Simulation summary

With r2SCAN with HSE06 band edges, we obtain for Li(i) in ferroelectric strontium bismuth tantalum oxide (Δμi = 0 for all elements, relative to the elemental phases) (remark: a lower state may be missing; not checked against measurements) a formation energy (EF = Eg/2) of -2.03 eV and a thermodynamically stable charge state at EF = E_VBM + Eg/2 of 1 e. Calculations on a nearest-neighbor P(N)–Sc(Ga) pair in wurtzite gallium mononitride (total magnetization (μB): 1 for q = +1, 0 for q = 0) with HISS (remark: the pair isn't bound at some charges; such values missed their lab check) yield a FWHM at 0 K of the luminescence from electron capture by a centre of charge +1 of 0.44 eV. Calculations on a C atom (in C2H5; bonded to 3 H and C) of reacted GaEt3 (split into C4H10Ga (on O) and C2H5 (on Zn)) on hydroxylated wurtzite ZnO(0001) (5.6 bridging OH/nm²) (surface concentration Γ = 0.92 nm⁻²) with HSE06 ΔSCF on r2SCAN+rVV10 geometries (remark: not checked against measurements; the slab has an unscreened polarization field; other products may be lower) yield a C 1s BE shift from TEGa vapor (reference atom: C bonded to 3 H and C) of -2.81 eV. With r2SCAN, we obtain for a Ga atom (bonded to 4 O at 1.82 to 1.96 Å) in amorphous phase of In-Ga-Zn-O with 4:1:1 cation stoichiometry (defect-free quenched configuration #7) (remark: such values missed their lab check; a learned potential made the glass; the sign means little, as η is near 1) a ⁷¹Ga QCC (C_Q) of -19.8 MHz and a quadrupolar asymmetry parameter ηQ of 0.97.